Computed values

an O vacancy with added H near the interface of Al2O3 on 4H-SiC(0001) (0.8 Å into the amorphous Al2O3 from interface 1, the Si face, (0001), of 4H-SiC against Al2O3) was studied in TASK (remark: one site in one model; one charge is only metastable; the glass itself may hold the carrier; the passivant doesn't stay bonded at the defect; the same calculation in HSE06 missed its lab check), where its defect level (+3/+1) above EV of 4H-SiC equals -0.36 eV. Within HISS, C_Si near the SiO₂/Si₃N₄ interface (1.8 Å into the amorphous SiO2 from interface 2, at a site bonded to 1 N + 3 O) (remark: one site in one model; includes a wider rearrangement of the stack; its depth differs with its charge; the same calculation in HSE06 missed its lab check) is found to have a (0/-2) charge transition level above the VBM of amorphous Si₃N₄ of 4.85 eV. Within DFT-r2SCAN, low-density a-SiO₂ with one extra Rh atom (charge +1, mean over cells) (remark: not checked against measurements; the glass is a bond-switching model) is found to have an Em (10 Å, from lowest-energy site) of 0.66 eV. Within optB86b-vdW on r2SCAN geometries, Os substituting for Mo in Mo₂N (dimolybdenum nitride) [No. 141] (remark: not checked against measurements; the host's order may not be its lowest; the perfect host can distort, which makes this less sure; may not be converged with the cell's size) is found to have a solution energy of Os relative to bulk Os and bulk Mo of 1.31 eV. Within HISS, V_N+F near the h-BN/1L-WSe₂ interface (1.9 Å into the h-BN from interface 1) (remark: one site in one model; shallow levels aren't counted; includes a wider rearrangement of the stack; its depth differs with its charge) is found to have a most stable charge state for EF at the valence band maximum of monolayer WSe₂ of 2 e and an energetically most favourable defect charge with the Fermi level at the CB edge of a single WSe₂ layer of 0.00 e. Within r2SCAN+rVV10//rev-vdW-DF2, the reaction Mo((CH3)3CN)2(N(CH3)2)2(g) + 8/3 SiH3Cl(g) → MoSi2(s) + 2/3 SiCl4(g) + 2 CH3C(CH2)CH3(g) + 2 CH3NCH2(g) + 6 H2(g) + N2(g) (remark: this method missed its lab check, putting depositions too far uphill) is found to have an electronic energy change of the reaction, ΔE of 2.42 eV, a ΔG_rxn (200 °C, each gas at 1 bar) of -3.41 eV, a ΔG_rxn (300 °C, each gas at 1 bar) of -4.44 eV and a ΔG_rxn (400 °C, each gas at 1 bar) of -5.49 eV. Within LAK with a full core hole on r2SCAN geometries, an O atom (neighbours Ga at 2.01 Å (which has 4 O), Zn at 2.05 Å (4 O), Zn at 2.06 Å (4 O), In at 2.23 Å (6 O); 2.28 Å from the defect) at an O vacancy (charge +2; the missing O was bonded to 2 Ga and 2 Zn; nearest metals Ga at 1.7 Å, Zn at 2.1 Å, Ga at 2.5 Å, Zn at 2.7 Å and Ga at 3.1 Å) in reduced-density amorphous InGaZnO₄ (ρ = 4.75 g cm⁻³) (1 eV broadening, energy scale calibrated to ZnO's measured peak) (remark: such values missed their lab check; a learned potential made the glass; includes a lasting rearrangement of the glass) is found to have an O K-edge absorption onset at a cross section of 0.25 Mb of 531.77 eV, a centroid energy of the O K-edge absorption spectrum between 528 and 548 eV of 538.03 eV, an O K-edge XAS peak position (1st of 3 peaks) of 533.0 eV, an O K-edge absorption peak energy (2nd of 3 peaks) of 535.9 eV and a photon energy at the 3rd of 3 O K-edge absorption maxima of 542.8 eV. Within DFT-HSE06, a near-interface carbon interstitial in SiO₂/4H-SiC(112̄0) (2.5 Å into the amorphous SiO2 from interface 2, bonded to 2 O + 1 Si at charge +2, bonded to 2 O + 1 Si at charge -2) (remark: one site in one model; its rebonding leaves an atom further out short of a bond) is found to have a net magnetic moment (spin only) in charge state -1 of 1 Bohr magnetons, a shortest interatomic distance from the C atom to a bonded neighbour, O, charge state -1 of 1.195 angstrom, an IAO charge of the C atom, charge state -1 of 0.29 e and a Hirshfeld spin population of the most spin-polarized atom, Si, charge state -1 of 0.48 Bohr magnetons. Zr-site-substituted SrZrO₃ in the perovskite structure (1 Ge per 8 f.u.) (stress-free, space group P-1, pseudocubic axes a ≤ b ≤ c) was studied in DFT (LDA) (remark: the same calculation in r2SCAN+rVV10 missed its lab check), where its wavenumber of the soft transverse optical phonon polarised along a equals 79 cm^-1, its soft-mode wavenumber along b equals 83 cm^-1, its soft TO mode frequency for E ∥ c equals 235 cm^-1, its relative weight of the soft mode in the phonon part of the permittivity (E ∥ a) equals 0.18, its relative weight of the soft mode in the phonon part of the permittivity (E ∥ b) equals 0.11 and its Δε_soft/ε_ion along c equals 0.10. Within r2SCAN+rVV10//rev-vdW-DF2, Ir(CO)₂* → Ir(CO)* + CO* on Ir(100) (remark: this method puts whole depositions too far uphill) is found to have a reaction energy at infinite separation of the adsorbed species of -0.24 eV. B substituting for Si adjacent to Hf substituting for Si in quartz (silicon(IV) oxide) [No. 154] (charge 0, spin 1/2, about C1 symmetry, nucleus: O with 1 B at 1.49 Å and 1 Si at 1.65 Å, 2.09 Å from the atom with the most spin) was studied in r2SCAN on HSE06 geometries (remark: in a test radical the isotropic part was over 25% off the all-electron value), where its a_iso(¹⁷O) equals -56.7 MHz and its anisotropic part b of the ¹⁷O hyperfine interaction (A∥ = a_iso + 2b) equals -68.3 MHz. A Ga atom (neighbours O at 1.91, 1.94, 2.01 and 2.08 Å; H at 1.55 Å; nearest metal In at 3.04 Å; 1.55 Å from the defect) at interstitial H (charge -1; as H on metal; nearest metals Ga at 1.6 Å, In at 2.8 Å, In at 3.1 Å, In at 3.3 Å and Ga at 3.3 Å) in amorphous In-Ga-Zn oxide (In:Ga:Zn = 4:1:1) was studied in LAK on r2SCAN geometries (remark: such values missed their lab check; a learned potential made the glass; usually not the lowest form at this charge), where its ⁷¹Ga NMR quadrupolar coupling parameter C_Q equals -37.0 MHz and its quadrupolar asymmetry equals 0.40. The reaction HF(g) → F(surface) + 1/2 H2(g) on (111) surface of CoSi₂, terminated by a Si-Co-Si trilayer and initially bare, after adsorbing 3.6 F per square nanometre (1.10 nm² cell) was studied in RPBE//r2SCAN+rVV10 (remark: not checked against measurements), where its ΔEr averaged over coverage from 0 to this value equals -0.97 eV. One NH3 molecule in SiOₓ (amorphous, x = 1.75, cell formula Si₄₀O₇₀) was studied in transition-state theory on PBE0-D3(BJ) on r2SCAN+rVV10 geometries (remark: not checked against measurements; the glass is a bond-switching model; may hold only below about 10^3 Pa; uncertain by an order of magnitude or more; a real film may be far more permeable; in some cells a lower path may be missing), where its median log10 gas permeability over 5 cells (mol·m⁻¹·s⁻¹·Pa⁻¹, dilute limit, 25 °C) equals -25.3. the aqueous cleavage of the Mo-O bond of MoO2(OH)-OMoO2OH (a cluster model of MoO3) by HF (6 further explicit waters, etchant at 1 mol/L, a path on which the metal first binds the new group) was studied in LC-ωPBE-D3(BJ)/SMD//B3LYP-D4 (remark: this method missed its lab check; includes the metal's uptake of water; the metal may hold too few waters; forms with a further bridge, which can be much lower, were left out), where its Gibbs free energy of the reactant complex relative to the separated reactants at 25 °C equals 5.4 kJ mol⁻¹, its Gibbs free energy of the first transition state (Mo-F bond formation and H transfer) relative to the separated reactants at 25 °C equals 13.0 kJ mol⁻¹, its free-energy difference at 25 °C (first intermediate, with the bond intact and a non-water entering group attached to the metal, minus separated reactants) equals -21.7 kJ mol⁻¹, its G_rel of the 2nd TS (H transfer, 25 °C, reference: reactants at infinite separation) equals 0.7 kJ mol⁻¹, its free energy of intermediate 2, with the bond unbroken and a new non-aqua ligand on the metal centre, relative to the isolated reactants at 25 °C equals -1.9 kJ mol⁻¹ and its ΔG(separated reactants → Mo-O cleavage TS3) at 25 °C equals 27.2 kJ mol⁻¹. Ni substituting for Ga in GaAs (gallium monoarsenide) (neutral, 3 unpaired electrons, 1e20 defects/cm³) was studied in PBEsol (partly with r2SCAN force constants) + T-matrix and Boltzmann transport (remark: the same calculation in r2SCAN missed its lab check; leaves out scattering by the defect's spin or reorientation; from a small supercell, whose images affect the defect strongly; sensitive to a small gap between the defect's levels), where its loss of lattice thermal conductivity (LTC) at 300 K equals 20 % and its increase in thermal resistivity at 300 K equals 6.9 m K/kW.